First-principles data

crystal & symmetry & case & theory & remark & result & lab value \\
\hline
LiH & Fm-3m & -1.5% uniaxial strain along [110] & r2SCAN meta-GGA & - & strain energy 0.567 meV per atom; axial stress under uniaxial loading (tensile positive) -1.531 GPa & - \\
InGa3Al2P6 & Pm & +0.5% uniaxial strain along [010] & HSE06@PBE & - & calculated Eg (direct) 2.254 eV & - \\
rock-salt LiCl & - & biaxially strained by +1% in the (001) plane & PBE+D3(BJ) & - & calculated band gap 6.6 eV & unstrained LiCl (rock salt, Fm-3m): band gap = 9.4 eV (mostly low-temperature values) \\
GeAsSe & - & ultrathin sheet, ε_biax = +2% in plane & HSE06+D3(BJ) & - & conduction band minimum below the vacuum level 3.6 eV & - \\
trigonal CdHgZn2S4 & P3m1 & at 6 GPa & HSE06@PBE & - & calculated band gap 1.8 eV & - \\
monoclinic Ru3MnO8 & C2/m & biaxially strained by +1.5% in the (001) plane & DFT (PBE) & - & volume per atom 10 Å3/atom & - \\
orthorhombic Mo3ReS8 & Imm2 & ε_biax = -1.5% in the (010) plane, all other strains zero & GFN1-xTB (tight binding) & doubtful: it relaxed to a cell whose proportions differ from the given one's by over 8% & density of states N(E) averaged over approximately EF ± 0.4 eV 0.228 states/eV per atom; strain energy 4.764 meV per atom; average in-plane stress (σxx + σyy)/2 (tensile > 0) -2.860 GPa & - \\
tetragonal Co6PtNi & P4/mmm & - & EAM (force field) & - & elastic stiffness constant C44 96.02 GPa; νH 0.352; longitudinal wave velocity of the polycrystalline aggregate 4.861 km/s; polycrystalline transverse sound velocity 2.322 km/s; Debye temperature from elastic wave velocities 344.9 K & - \\
Ga3AsSb2 & Imm2 & +5.4% shear strain between [010] and [001] & revPBE & doubtful: the gap is so narrow that the bands may be crossed or inverted & calculated band gap 0.1 eV & - \\
Sn2NBr & - & ultrathin sheet & DFT (PBE) & - & IP 5.4 eV & - \\
cubic Nb3Ga & Pm-3m & in the unit cell of Nb3Si & DFT (PBE) & doubtful: the k-mesh, or the interpolation on it, may be too coarse & density of states N(E) averaged over approximately EF ± 0.2 eV 1.105 states/eV per atom; Fermi velocity averaged over the Fermi surface 3.441 10⁵ m/s & - \\
orthorhombic MoB & Cmcm & in the unit cell of CrB & DFT (PBEsol) & - & density of states N(E) averaged over approximately EF ± 0.2 eV 0.324 states/eV per atom; Fermi velocity averaged over the Fermi surface 7.501 10⁵ m/s; polarization-averaged intraband plasma energy 8.436 eV; direction-averaged resistivity scaling figure of merit (ρ0λ) 5.927 10⁻¹⁶ Ω m² & - \\
rhombohedral In2Al3NP4 & R3m & at 4 GPa & DFT (PBEsol) & - & volume per atom 19 Å3/atom & - \\
rhombohedral ScInGa2O6 & R3 & - & DFT (PBEsol) & - & volume per atom 11 Å3/atom & - \\
tetragonal WMoIrO9 & P4mm & - & r2SCAN+rVV10 & doubtful: it includes the strain energy of another functional's geometry & ΔEf -1.6 eV atom⁻¹ & - \\
tetragonal Fe5Co6Pt2Ni & P4mm & - & DFT (PBEsol) & - & density of states N(E) averaged over approximately EF ± 0.4 eV 0.884 states/eV per atom; spin polarization near EF -49.70 %; maximum local spin moment 2.729 Bohr magnetons & - \\
rhombohedral ScBi2GaO6 & R-3 & - & MACE-MPA-0 (machine-learned potential) & - & Hill-averaged shear modulus GH 56.19 GPa; modulus of elasticity (Hill average) 141.0 GPa; elastic stiffness constant C11 210.3 GPa; elastic stiffness constant C12 79.79 GPa; elastic stiffness constant C13 31.57 GPa; elastic stiffness constant C33 170.5 GPa & - \\
cubic Co3S4 & Fd-3m & - & DFT (PBEsol) & - & density of states N(E) averaged over approximately EF ± 0.4 eV 0.651 states/eV per atom & - \\
TiO2 & P3221 & - & DFT (PBEsol) & - & lattice constant a 5.712 Å; c-axis length 6.273 Å; density ρ 2.245 g/cm³; average nearest-neighbor distance 1.808 Å & TiO2 (rutile, P42/mnm): density = 4.23 g/cm³ \\
tetragonal Sr2HfNbO6 & I4/m & - & SevenNet-l3i5 (machine-learned potential) & - & softest optical mode frequency at q = 0 (negative if unstable) -58.54 cm⁻¹ & - \\
monoclinic Cu2CrMnO4 & C2/c & - & r2SCAN meta-GGA & - & maximum local spin moment 4.360 Bohr magnetons & - \\
monoclinic Cd3SSe2 & Cc & - & DFT (PBE) & - & density ρ 5.112 g/cm³; average nearest-neighbor distance 2.612 Å; lattice constant a 7.486 Å; unit cell dimension b 12.97 Å; c-axis length 7.482 Å; β (conventional cell) 109.4 ° & - \\
rhombohedral LaYAl2O6 & R32 & biaxially strained by -1.2% in the (0001) plane & MACE-MPA-0 (machine-learned potential) & - & volume per atom 11 Å3/atom & - \\
cubic MgCrO3 & Pm-3m & in the unit cell of MgVO3 & DFT (PBEsol) & - & calculated band gap 0.0 eV & - \\
tetragonal Pb2ZrNbO6 & P4/mmm & - & r2SCAN meta-GGA & - & calculated band gap 0.0 eV & - \\
rhombohedral PbCdI4 & R-3m & - & r2SCAN+rVV10 & - & ΔEf -1.0 eV atom⁻¹ & - \\
trigonal Ga4TeSe2S & P3m1 & - & r2SCAN+D3(BJ) & - & calculated band gap 0.9 eV & - \\
cubic Na2Cd3Te4 & P-43m & - & PBE+D3(BJ) & - & electron effective mass m* 0.11 m0 & - \\
monoclinic Mo2SSe2Te & P21/m & biaxially strained by +1.2% in the (001) plane & PBE+D3(BJ) & - & electron effective mass m* 0.67 m0 & - \\
monoclinic HfPbGeSiO8 & P2 & - & GW (G0W0 from PBE) & - & calculated Eg (direct) 2.663 eV & - \\
rhombohedral Rb2SeCl3I3 & R3m & at 2 GPa & HSE06 hybrid DFT & - & calculated Eg (direct) 1.995 eV & - \\
WMoS2Se2 & P-6m2 & +0.75% uniaxial strain along [1-100] & PBE+D3(BJ) & without LO-TO splitting & highest-frequency Γ mode without LO–TO splitting 423 cm⁻¹ & - \\